Computed values

β-Si₃N₄(0001) surface with 6.0 NH₂ groups and 6.0 NH groups per nm², etch step (*N)2SiF2 + PF3(g) → (*N)SiF3 + *N(PF2) (PF3 breaking the Si-N back bond; once the site has reacted with 1 HF; the site also has a dative bond to *NH2), 1.50 nm² cell by r2SCAN+rVV10 (remark: other bonds change too) → outward dipole moment of the cell with the products adsorbed, relative to the unreacted surface -0.08 e Å
Ge(110):H (1 H per top Ge), etch step Br2(g) → Br (on a further Ge) + Br (on the site's own Ge), with the surface's Ge-Ge and Ge-Ge parted, and Ge-H formed (the first reaction of Br2 near the Ge-Ge chain bond of (*Ge)(*GeH)2GeH), 1.36 nm² cell by r2SCAN+rVV10 → change in outward dipole moment per cell from the initial surface to the transition state -1.14 e Å, transition-state Hirshfeld charge of the reacting germanium atom 0.08 e, outward dipole moment of the cell with the products adsorbed, relative to the unreacted surface -0.45 e Å
Si(100)-(2×1), with one F on each dimer atom, etch step (*Si)2(*SiF)Si• + SF4(g) → (*Si)2(*SiF)SiF + SF3(g) (the dangling bond taking F from SF4), 1.18 nm² cell by r2SCAN+rVV10 → change in outward dipole moment per cell from the initial surface to the transition state 0.60 e Å, transition-state Hirshfeld charge of the reacting silicon atom 0.06 e, transition-state Hirshfeld charge of the reacting sulfur atom 0.61 e, transition-state Hirshfeld charge of the reacting fluorine atom -0.21 e
bare α-Al2O3(0001), reaction SiH2Cl2 → SiH2Cl* + Cl* (dissociative adsorption), 1.37 nm² cell by r2SCAN+rVV10 → Δμz (outward), adsorbed-product state minus pre-step surface -0.33 e Å